[r²SCAN+rVV10] Ti(OMe)4 adsorbed on α-cristobalite SiO2(101) with 2.4 OSiMe3 and 2.4 OH per nm², coverage 0.61 per nm², intact (remark: not checked against measurements; one of several forms of this termination; counts from the monomer, though the vapour can be largely dimers): adsorption energy (negative if bound) = -0.95 eV